| crystal | space group | case | theory | remark | result |
|---|---|---|---|---|---|
| rhombohedral perovskite AlLaO3 | - | Cr(Al) defect, lowest-energy configuration for each charge state | r²SCAN | rough, as the host's stress is far from linear; not checked against measurements | dε(+2/+1)/dP, referenced to the VBM 3 meV/GPa; pressure coefficient of the depth of the (+2/+1) charge transition level below the conduction band edge -9 meV/GPa |
| alpha-quartz SiO2 | P3221 | S on O's site next to a vacancy of Si, in its lowest form at each charge | HSE06 | depends on the cell's size; not checked against measurements | dε(+2/0)/dP, referenced to the VBM -37 meV/GPa; pressure coefficient of the depth of the (+2/0) charge transition level below the conduction band edge 142 meV/GPa |